First-principles data

aqueous oxidation of the Si-H bond of SiH(CH3)2-H (a cluster model of hydrogen-rich SiC or SiCO) by HO2⁻, 3 further explicit waters, etchant at 1 mol/L, one-step oxidation by r2SCAN-D4/SMD//B3LYP-D4 (remark: this method missed its lab check) → Gibbs energy of the reactant complex relative to the separated reactants (25 °C) 18.0 kJ/mol, Gibbs energy of the transition state relative to the separated reactants (Si-O forms, H-O forms, Si-H breaks, O-O breaks and H transfer, 25 °C) 49.3 kJ/mol, Gibbs energy of the product complex relative to the separated reactants (25 °C) -425.5 kJ/mol
the aqueous cleavage of the Zr-O bond of Zr(OH)3-OZr(OH)3 (a cluster model of ZrO2) by OH⁻, 3 further explicit waters, etchant at 1 mol/L, hydrolysis by ωB97M-V/C-PCM//B3LYP-D4 (remark: this method missed its lab check; includes the metal's uptake of water; the metal may hold too few waters; forms with a further bridge, which can be much lower, were left out) → Gibbs energy of the reactant complex relative to the separated reactants (25 °C) -172.4 kJ/mol, Gibbs energy of the transition state relative to the separated reactants (Zr-O breaks, 25 °C) -123.4 kJ/mol
Si-Si back-bond oxidation of corner SiF-Si on an H-saturated Si10 cluster mimicking a (111) silicon face, by H2O2 and HCl in water, 3 further explicit waters, etchant at 1 mol/L, its parts already together, multistep oxidation by r2SCAN-D4/SMD//B3LYP-D4 (remark: this method missed its lab check) → Gibbs energy of the reactant complex relative to the separated reactants (25 °C) 29.5 kJ/mol, Gibbs energy of the intermediate relative to the separated reactants (adduct, 25 °C) 80.7 kJ/mol, Gibbs energy of the second transition state relative to the separated reactants (Si-O forms, Si-Si breaks, O-O breaks and H transfer, 25 °C) 64.5 kJ/mol, Gibbs energy of the product complex relative to the separated reactants (25 °C) -467.9 kJ/mol
aqueous cleavage of the Si-O bond of Si(OH)3-OH by water (helped by ethylenediamine), 3 further explicit waters, etchant at 1 mol/L, associative path by r2SCAN-D4/SMD//B3LYP-D4 (remark: this method missed its lab check) → Gibbs energy of the reactant complex relative to the separated reactants (25 °C) -9.1 kJ/mol, Gibbs energy of the first transition state relative to the separated reactants (Si-O forms and H transfer, 25 °C) 41.4 kJ/mol, Gibbs energy of the intermediate relative to the separated reactants (adduct, 25 °C) 26.1 kJ/mol, Gibbs energy of the second transition state relative to the separated reactants (Si-O breaks and 2 H transfers, 25 °C) 39.8 kJ/mol, Gibbs energy of the product complex relative to the separated reactants (25 °C) -8.6 kJ/mol
oxidation of the Ge–Ge bond in the germanium cluster model GeH2(GeH3)–GeH3 by HO2⁻ in aqueous solution, 2 further explicit waters, etchant at 1 mol/L, one-step oxidation by ωB97M-V/SMD//B3LYP-D4 (remark: this method missed its lab check) → Gibbs energy of the reactant complex relative to the separated reactants (25 °C) 27.0 kJ/mol, Gibbs energy of the transition state relative to the separated reactants (2 Ge-O bonds form, Ge-Ge breaks, O-O breaks and H transfer, 25 °C) 121.8 kJ/mol, Gibbs energy of the product complex relative to the separated reactants (25 °C) -315.1 kJ/mol
aqueous cleavage of the Si-H bond of Si-H at a corner of a ten-atom cage cut from silicon and capped with H, as on a (111) face (a cluster model of silicon) by HF2⁻ with NH4⁺, 3 further explicit waters, etchant at 1 mol/L, its parts already together, direct path with no adduct by ωB97M-V/C-PCM//B3LYP-D4 (remark: this method missed its lab check) → Gibbs energy of the reactant complex relative to the separated reactants (25 °C) 37.5 kJ/mol, Gibbs energy of the transition state relative to the separated reactants (Si-F forms, Si-H breaks and H transfer, 25 °C) 133.4 kJ/mol, Gibbs energy of the product complex relative to the separated reactants (25 °C) 3.8 kJ/mol
the aqueous cleavage of the Sn-N bond of SnF3-NHSn(OH)3 (a cluster model of the oxidised surface of a nitride of Sn) by HF with H3O⁺, 3 further explicit waters, etchant at 1 mol/L, its parts already together, a path on which the metal first binds the new group by r2SCAN-D4/SMD//B3LYP-D4 (remark: this method missed its lab check; includes the metal's uptake of water; the metal may hold too few waters; forms with a further bridge, which can be much lower, were left out) → Gibbs energy of the reactant complex relative to the separated reactants (25 °C) -192.4 kJ/mol, Gibbs energy of the first transition state relative to the separated reactants (Sn-F forms and 2 H transfers, 25 °C) -141.7 kJ/mol, Gibbs energy of the intermediate relative to the separated reactants (with the bond whole and a new group other than water on the metal, 25 °C) -220.0 kJ/mol, Gibbs energy of the second transition state relative to the separated reactants (Sn-N breaks and H transfer, 25 °C) -129.6 kJ/mol, Gibbs energy of the product complex relative to the separated reactants (25 °C) -256.4 kJ/mol
the aqueous cleavage of the Si-H bond of Si(OH)3-H by NH2O⁻, 3 further explicit waters, etchant at 1 mol/L, associative path by r2SCAN-D4/SMD//B3LYP-D4 (remark: this method missed its lab check) → Gibbs energy of the reactant complex relative to the separated reactants (25 °C) -32.6 kJ/mol, Gibbs energy of the first transition state relative to the separated reactants (Si-O forms, 25 °C) 7.8 kJ/mol, Gibbs energy of the first intermediate relative to the separated reactants (adduct, 25 °C) 0.2 kJ/mol, Gibbs energy of the second transition state relative to the separated reactants (Si-H breaks, 25 °C) 31.7 kJ/mol, Gibbs energy of the second intermediate relative to the separated reactants (with the bond broken and a new group on the center, 25 °C) 0.1 kJ/mol, Gibbs energy of the product complex relative to the separated reactants (25 °C) -101.4 kJ/mol
Ge–N bond scission in GeF3-NHGe(OH)3 (oxidized Ge nitride surface cluster) by aqueous H2O2 with retention of the O–O bond, 3 further explicit waters, etchant at 1 mol/L, associative path by r2SCAN-D4/SMD//B3LYP-D4 (remark: this method missed its lab check) → Gibbs energy of the reactant complex relative to the separated reactants (25 °C) 16.0 kJ/mol, Gibbs energy of the first transition state relative to the separated reactants (Ge-O forms, 25 °C) 24.4 kJ/mol, Gibbs energy of the first intermediate relative to the separated reactants (adduct, 25 °C) -9.7 kJ/mol, Gibbs energy of the second intermediate relative to the separated reactants (adduct, 25 °C) -20.5 kJ/mol, Gibbs energy of the third transition state relative to the separated reactants (2 H transfers, 25 °C) -17.3 kJ/mol, Gibbs energy of the third intermediate relative to the separated reactants (adduct, 25 °C) -40.5 kJ/mol
Si–O bond cleavage in the silicon oxynitride cluster model Si(NH2)3-OSiH3 by H2F3⁻ in aqueous solution, 3 further explicit waters, etchant at 1 mol/L, associative path by ωB97M-V/SMD//B3LYP-D4 (remark: this method missed its lab check) → Gibbs energy of the reactant complex relative to the separated reactants (25 °C) -0.3 kJ/mol, Gibbs energy of the first transition state relative to the separated reactants (Si-F forms and H transfer, 25 °C) 21.0 kJ/mol, Gibbs energy of the first intermediate relative to the separated reactants (adduct, 25 °C) -45.0 kJ/mol, Gibbs energy of the second transition state relative to the separated reactants (2 H transfers, 25 °C) -18.1 kJ/mol, Gibbs energy of the second intermediate relative to the separated reactants (adduct, 25 °C) -49.9 kJ/mol, Gibbs energy of the third transition state relative to the separated reactants (Si-O forms and H transfer, 25 °C) -8.3 kJ/mol
Si-Si bond of Si(OH)F-Si on an edge of an H-terminated ten-atom silicon cluster (a (100) surface model), oxidized by H2O2 in the presence of HCl in water, 3 further explicit waters, etchant at 1 mol/L, its parts already together, multistep oxidation by LC-ωPBE-D3(BJ)/SMD//B3LYP-D4 (remark: this method missed its lab check) → Gibbs energy of the reactant complex relative to the separated reactants (25 °C) 13.6 kJ/mol, Gibbs energy of the intermediate relative to the separated reactants (adduct, 25 °C) 54.9 kJ/mol, Gibbs energy of the second transition state relative to the separated reactants (Si-O forms, Si-Si breaks, O-O breaks and 2 H transfers, 25 °C) 86.7 kJ/mol, Gibbs energy of the product complex relative to the separated reactants (25 °C) -509.4 kJ/mol
Si–O scission in Si(OH)3-OH by H3PO4(aq), 4 further explicit waters, etchant at 1 mol/L, associative path by ωB97M-V/C-PCM//B3LYP-D4 (remark: this method missed its lab check) → Gibbs energy of the reactant complex relative to the separated reactants (25 °C) 6.4 kJ/mol, Gibbs energy of the first transition state relative to the separated reactants (Si-O forms, 25 °C) 67.5 kJ/mol, Gibbs energy of the first intermediate relative to the separated reactants (adduct, 25 °C) 50.2 kJ/mol, Gibbs energy of the second transition state relative to the separated reactants (H transfer, 25 °C) 61.9 kJ/mol, Gibbs energy of the second intermediate relative to the separated reactants (adduct, 25 °C) 56.3 kJ/mol, Gibbs energy of the third intermediate relative to the separated reactants (adduct, 25 °C) 42.4 kJ/mol
aqueous-phase scission of the Si-O linkage by H2PO4⁻ in the Si(CH3)2(OH)-OSiH3 cluster representing an organosilicate low-κ dielectric, 3 further explicit waters, etchant at 1 mol/L, associative path by ωB97M-V/C-PCM//B3LYP-D4 (remark: this method missed its lab check) → Gibbs energy of the reactant complex relative to the separated reactants (25 °C) 10.4 kJ/mol, Gibbs energy of the first intermediate relative to the separated reactants (adduct, 25 °C) 97.7 kJ/mol, Gibbs energy of the second transition state relative to the separated reactants (H transfer, 25 °C) 107.1 kJ/mol, Gibbs energy of the second intermediate relative to the separated reactants (adduct, 25 °C) 67.7 kJ/mol, Gibbs energy of the third transition state relative to the separated reactants (Si-O breaks, 25 °C) 86.8 kJ/mol, Gibbs energy of the product complex relative to the separated reactants (25 °C) 17.8 kJ/mol
aqueous cleavage of the Al-O bond of [AlF2(H2O)3-OH2]⁺ by water, 3 further explicit waters, in pure water, water exchange by ωB97M-V/C-PCM//B3LYP-D4 (remark: this method missed its lab check) → Gibbs energy of the reactant complex relative to the separated reactants (25 °C) -16.8 kJ/mol
aqueous-phase scission of the Si-O linkage by OH⁻ in the Si(CH3)(OH)2-OSiH3 cluster representing an organosilicate low-κ dielectric, 4 further explicit waters, etchant at 1 mol/L, associative path by ωB97M-V/C-PCM//B3LYP-D4 (remark: this method missed its lab check) → Gibbs energy of the reactant complex relative to the separated reactants (25 °C) -14.5 kJ/mol, Gibbs energy of the first transition state relative to the separated reactants (Si-O forms, 25 °C) 44.8 kJ/mol, Gibbs energy of the intermediate relative to the separated reactants (adduct, 25 °C) 26.2 kJ/mol, Gibbs energy of the second transition state relative to the separated reactants (Si-O breaks, 25 °C) 36.9 kJ/mol, Gibbs energy of the product complex relative to the separated reactants (25 °C) -16.6 kJ/mol
Si–Si bond breaking by F⁻ attack on SiF3-SiH2OH in water (cluster model for Si), 3 further explicit waters, etchant at 1 mol/L, associative path by PBE0-D3(BJ)/SMD//B3LYP-D4 (remark: this method missed its lab check) → Gibbs energy of the reactant complex relative to the separated reactants (25 °C) 6.7 kJ/mol, Gibbs energy of the first transition state relative to the separated reactants (Si-F forms, 25 °C) 11.0 kJ/mol, Gibbs energy of the first intermediate relative to the separated reactants (adduct, 25 °C) -27.9 kJ/mol, Gibbs energy of the second transition state relative to the separated reactants (Si-O forms, Si-Si breaks and H transfer, 25 °C) 63.0 kJ/mol, Gibbs energy of the second intermediate relative to the separated reactants (with the bond broken and a new group on the center, 25 °C) 31.6 kJ/mol, Gibbs energy of the third transition state relative to the separated reactants (4 H transfers, 25 °C) 34.1 kJ/mol
Al–N bond cleavage in Al(OH)2(H2O)-NH2 (a cluster model of AlN) by HBr in aqueous solution, 3 further explicit waters, etchant at 1 mol/L, its parts already together, a path on which the metal first binds the new group by ωB97M-V/SMD//B3LYP-D4 (remark: this method missed its lab check; includes the metal's uptake of water; the metal may hold too few waters) → Gibbs energy of the reactant complex relative to the separated reactants (25 °C) -23.3 kJ/mol, Gibbs energy of the first transition state relative to the separated reactants (Al-Br forms and H transfer, 25 °C) -1.2 kJ/mol, Gibbs energy of the intermediate relative to the separated reactants (with the bond whole and a new group other than water on the metal, 25 °C) -5.0 kJ/mol, Gibbs energy of the second transition state relative to the separated reactants (Al-N breaks, 25 °C) 32.6 kJ/mol, Gibbs energy of the product complex relative to the separated reactants (25 °C) -15.8 kJ/mol
Ge-O bond breaking by OH⁻(aq) in GeO2 modeled as a Ge(OGeH3)2(OH)-OGeH3 cluster, 3 further explicit waters, etchant at 1 mol/L, associative path by LC-ωPBE-D3(BJ)/SMD//B3LYP-D4 (remark: this method missed its lab check) → Gibbs energy of the reactant complex relative to the separated reactants (25 °C) 0.8 kJ/mol, Gibbs energy of the first transition state relative to the separated reactants (Ge-O forms and 2 H transfers, 25 °C) 46.1 kJ/mol, Gibbs energy of the intermediate relative to the separated reactants (adduct, 25 °C) 6.0 kJ/mol, Gibbs energy of the second transition state relative to the separated reactants (Ge-O breaks, 25 °C) 36.9 kJ/mol, Gibbs energy of the product complex relative to the separated reactants (25 °C) 10.7 kJ/mol
the aqueous cleavage of the Zn-O bond of Zn(OH)(H2O)2-OSn(OH)3 (a cluster model of an oxide of In, Ga, Zn or Sn, such as IGZO or ITO) by HF with H3O⁺, 3 further explicit waters, etchant at 1 mol/L, its parts already together, a path on which the metal first binds the new group by PBE0-D3(BJ)/SMD//B3LYP-D4 (remark: this method missed its lab check; includes the metal's uptake of water; the metal may hold too few waters; forms with a further bridge, which can be much lower, were left out) → Gibbs energy of the reactant complex relative to the separated reactants (25 °C) -135.5 kJ/mol, Gibbs energy of the first transition state relative to the separated reactants (Zn-F forms, 25 °C) -127.7 kJ/mol, Gibbs energy of the first intermediate relative to the separated reactants (with the bond whole and a new group other than water on the metal, 25 °C) -140.1 kJ/mol
In–O bond cleavage in In(OH)2(H2O)-OIn(OH)2(H2O) (a cluster model of In2O3) by H2O2 in aqueous solution with the reagent's O–O bond left intact, 3 further explicit waters, etchant at 1 mol/L, a path on which the metal first binds the new group by LC-ωPBE-D3(BJ)/SMD//B3LYP-D4 (remark: this method missed its lab check; includes the metal's uptake of water; the metal may hold too few waters; forms with a further bridge, which can be much lower, were left out) → Gibbs energy of the reactant complex relative to the separated reactants (25 °C) -41.6 kJ/mol, Gibbs energy of the first transition state relative to the separated reactants (In-O forms and H transfer, 25 °C) -12.6 kJ/mol, Gibbs energy of the intermediate relative to the separated reactants (with the bond whole and a new group other than water on the metal, 25 °C) -46.3 kJ/mol, Gibbs energy of the second transition state relative to the separated reactants (In-O breaks, 25 °C) -7.4 kJ/mol, Gibbs energy of the product complex relative to the separated reactants (25 °C) -15.1 kJ/mol
oxidation of Si(SiH3)3-SiH3 (a cluster analogue of silicon) at its Si-Si linkage by H2O2 plus HF in aqueous media, 3 further explicit waters, etchant at 1 mol/L, its parts already together, multistep oxidation by PBE0-D3(BJ)/SMD//B3LYP-D4 (remark: this method missed its lab check) → Gibbs energy of the reactant complex relative to the separated reactants (25 °C) 27.3 kJ/mol, Gibbs energy of the first transition state relative to the separated reactants (Si-F forms and 2 H transfers, 25 °C) 72.9 kJ/mol, Gibbs energy of the first intermediate relative to the separated reactants (with the bond whole, 25 °C) 70.8 kJ/mol, Gibbs energy of the second transition state relative to the separated reactants (Si-Si breaks, 25 °C) 86.8 kJ/mol, Gibbs energy of the second intermediate relative to the separated reactants (with the bond broken and nothing in its place, 25 °C) 76.7 kJ/mol, Gibbs energy of the third transition state relative to the separated reactants (Si-O forms, O-O breaks and H transfer, 25 °C) 115.2 kJ/mol
Si–N bond rupture upon HF attack on the silicon nitride model compound SiF3-N(SiH3)2 in aqueous media, 2 further explicit waters, etchant at 1 mol/L, associative path by LC-ωPBE-D3(BJ)/SMD//B3LYP-D4 (remark: this method missed its lab check) → Gibbs energy of the reactant complex relative to the separated reactants (25 °C) 31.6 kJ/mol, Gibbs energy of the first transition state relative to the separated reactants (Si-F forms and H transfer, 25 °C) 35.1 kJ/mol, Gibbs energy of the first intermediate relative to the separated reactants (adduct, 25 °C) 14.9 kJ/mol, Gibbs energy of the second transition state relative to the separated reactants (2 H transfers, 25 °C) 27.1 kJ/mol, Gibbs energy of the second intermediate relative to the separated reactants (adduct, 25 °C) 3.5 kJ/mol, Gibbs energy of the third transition state relative to the separated reactants (Si-O forms, 25 °C) 17.5 kJ/mol
acid hydrolysis of the Si–O bond in the SiO2 cluster model SiF3-OSi(OH)3 by aqueous H3O⁺, 6 further explicit waters, etchant at 1 mol/L, associative path by LC-ωPBE-D3(BJ)/SMD//B3LYP-D4 (remark: this method missed its lab check; probably too high, as the hydronium must stay beside the bond) → Gibbs energy of the reactant complex relative to the separated reactants (25 °C) 24.9 kJ/mol, Gibbs energy of the first intermediate relative to the separated reactants (adduct, 25 °C) 17.7 kJ/mol, Gibbs energy of the second transition state relative to the separated reactants (H transfer, 25 °C) 43.9 kJ/mol, Gibbs energy of the second intermediate relative to the separated reactants (adduct, 25 °C) 40.4 kJ/mol, Gibbs energy of the third transition state relative to the separated reactants (Si-O breaks, 25 °C) 46.6 kJ/mol, Gibbs energy of the product complex relative to the separated reactants (25 °C) 35.2 kJ/mol
the aqueous cleavage of the Si-N bond of SiF3-NHSiH3 (a cluster model of silicon nitride) by H3PO4, 6 further explicit waters, etchant at 1 mol/L, associative path by PBE0-D3(BJ)/SMD//B3LYP-D4 (remark: this method missed its lab check) → Gibbs energy of the reactant complex relative to the separated reactants (25 °C) 29.0 kJ/mol, Gibbs energy of the first transition state relative to the separated reactants (Si-O forms, 25 °C) 38.5 kJ/mol, Gibbs energy of the first intermediate relative to the separated reactants (adduct, 25 °C) 13.6 kJ/mol, Gibbs energy of the second transition state relative to the separated reactants (H transfer, 25 °C) 19.4 kJ/mol, Gibbs energy of the second intermediate relative to the separated reactants (adduct, 25 °C) 2.5 kJ/mol, Gibbs energy of the third transition state relative to the separated reactants (Si-O forms, 25 °C) 21.2 kJ/mol